Calculated properties

Crystal; Case; Theory; Remark; FS energy vs. lone neutral passivated center and H2O(g) [eV]
O₂Si≡Si• centre near the SiO2/Si(001) interface, model 2; 0.9 Å into the amorphous SiO2 from interface 1, total charge 0, reaction: Si-F + H2O → Si-OH + HF; HISS; "one path at one site in one model; the products have a lower arrangement; not checked against measurements"; 0.30